Within DFT (r2SCAN), Al6CrMo2Si2V (space group No. 1) is found to have a shear modulus G of 80 GPa and a tensile modulus of 198 GPa.
Within DFT (r2SCAN), a (010) slab of Hg2InKS4 (space group No. 23) is found to have a specific surface energy of 0.16 J m⁻².
Mg2N10Ta2Zr5 (space group No. 166) was studied in DFT (r2SCAN), where its magnetic moment per atom equals 0.00 μ_B/atom.
Within DFT (r2SCAN), N12Re5Sc2W (space group No. 38) is found to have a shear modulus G of 139 GPa and a tensile modulus of 343 GPa.
The (20-21) surface of hcp Co (space group P63/mmc) was studied in DFT (r2SCAN), where its specific surface energy equals 2.53 J m⁻². Experiment gives Co (β (HCP), P63/mmc) a mean surface energy of 2.1 J/m².
Within r2SCAN+rVV10, Cs6Pb5InBr18 (space group P-1) is found to have a formation enthalpy of -1.46 eV per atom.
Within r2SCAN+rVV10, GdHg8P15 (space group P1) is found to have a formation enthalpy of -0.04 eV per atom.
Within DFT (r2SCAN), As2MnRbZn (space group No. 62) is found to have a V/N of 23.4 Å³/atom.
Within r2SCAN+rVV10, KN2Ta (space group No. 166) (no spin) is found to have a V/N of 13.5 Å³/atom.
Within DFT (r2SCAN), a (001) slab of AlInPd4 (space group No. 11) (remark: on (001), next to Pd) is found to have a dissociation barrier of adsorbed H2 (r2SCAN) of 0.31 eV, a H2 dissociation barrier starting from the gas-phase molecule at the r2SCAN level of 0.18 eV, a r2SCAN final-state (FS) energy of H2 split into neighbouring adsorbates of -0.92 eV and a DFT-r2SCAN transition-state energy for bond cleavage in H2 of 0.18 eV.
Cs4PdTe2Br2 (space group Cmmm) was studied in DFT (r2SCAN), where its electronic part of the relative permittivity at the r²SCAN level equals 5.03.
C16Hf15W (space group No. 229) was studied in DFT (r2SCAN), where its V/N equals 12.3 Å³/atom.
Within hybrid DFT (HSE06), CuLaSe3Sr (space group No. 62) is found to have a theoretical E_g of 2.08 eV.
SiC (space group Pbam) was studied in DFT (r2SCAN), where its shear modulus G equals 182 GPa and its tensile modulus equals 427 GPa. As measured, SiC (phase not stated) has a shear modulus of 170 GPa (ceramic, sintered plate, average of nine points, ultrasonic pulse-echo) and a Young's modulus of 420 GPa (297 K, CVD).
Co5AlTe2 (space group I4/mmm) was studied in DFT (r2SCAN), where its bulk modulus B_0 equals 31 GPa.
Within DFT (r2SCAN), chalcopyrite CdGeAs2 (space group I-42d) is found to have an electronic part of the relative permittivity at the r²SCAN level of 15.62. Measurements on CdGeAs2 (I-42d) find an electronic permittivity of 12.405 (chalcopyrite, in the basal plane).